Computed values

bare La2O3(0001) in its hexagonal polymorph, ordered monolayer of the carboxylic acid C19H38O2 (R-COOH → RCOO* + H*, R = octadecyl, H* on a surface anion), grafting density 2.99 molecules/nm², 2 per simulation cell
functional: rev-vdW-DF2
remark: this kind of calculation missed its lab check; such tilts were far too large; includes a rearrangement of the surface
average angle between the molecular tails and the surface normal: 59.5 degrees

bare Ta(110) substrate, ordered monolayer of the amine C4H11N (R-NH2 → RNH2*, R = butyl), grafting density 3.72 molecules/nm², 2 per simulation cell
functional: rev-vdW-DF2
remark: this kind of calculation missed its lab check; such tilts were far too large
average angle between the molecular tails and the surface normal: 56.5 degrees